Simulation summary

H2SO4-induced splitting of Si(OH)2F-OSiH3 (SiO2 model cluster) at its Si–O bond under aqueous conditions, microsolvated by 3 additional H2O, c(preassociated etchant) = 1 mol/L, associative path | r2SCAN-D4/SMD//B3LYP-D4 (remark: this method missed its lab check) | Gibbs energy barrier at 25 °C (largest rise from the reactants or any minimum reached first): 67.2 kJ/mol | log10 of the Eyring rate per bond in s⁻¹ (25 °C, 1 mol/L of preassociated etchant): 1.0
breaking of the silicon-silicon bond in Si(SiH3)(OH)F-SiH3 (a molecular model of silicon) by the OH⁻ ion in water, 3 additional explicit water molecules, 1 M etchant, associative mechanism | LC-ωPBE-D3(BJ)/SMD//B3LYP-D4 (remark: this method missed its lab check) | Gibbs energy barrier at 25 °C (largest rise from the reactants or any minimum reached first): 42.9 kJ/mol | log10 of the Eyring rate per bond in s⁻¹ (25 °C, 1 mol/L of etchant): 5.3